Simulation summary

ωB97M-V//r²SCAN+rVV10 with a CCSD(T) cluster correction predicts that the etch step (*O)SiF3 + HF(g) → *OH + SiF4(g) (HF breaking the last Si-O back bond; once the site has reacted with 2 HF) on amorphous SiO2 slab with an areal density of 4.1 OH per nm² (Si site, starting bonds (Å): F 1.56, F 1.57, F 1.57, O 1.60, cell 1.45 nm²) (remark: not checked against measurements; one patch of a glass that a learned potential made; one site of one small amorphous model; the surface is metastable, as it has a lower form) has an adsorption energy E_ads prior to reaction, with negative values for exothermic adsorption of -0.56 eV. rev-vdW-DF2//r²SCAN+rVV10 predicts that the reaction Zn(C2H5)2(g) + H* → ZnC2H5* + C2H6(g) (exchange with a surface group; the molecule's C atom bonds to the surface group's H atom, and the rest of the molecule stays on the surface) at a surface N adatom on H-covered InN(0001) surface with (2×2) periodicity and N adatoms (periodic surface cell, 1.30 nm²) (remark: not checked against measurements) has an E_ads of the unreacted molecule (negative = bound) of -0.63 eV, an energy of the separated products relative to the separated reactants of -0.90 eV, a ΔE_rxn from the separated reactants to the adsorbed products, prior to desorption of -1.16 eV and a desorption energy of the gas-phase product of 0.26 eV.